Task: estimate the ωB97M-V//ωB97X-D3(BJ) result for the gas-phase dissociation NiMe2⁻ → NiMe + CH3⁻ (remark: not checked against measurements).
Answer: dissociation energy at 0 K 3.37 eV

Task: estimate the ωB97M-V//ωB97X-D3(BJ) result for the gas-phase dissociation SeCl(SMe)⁻ → SeCl⁻ + SMe (remark: not checked against measurements).
Answer: dissociation energy at 0 K 1.66 eV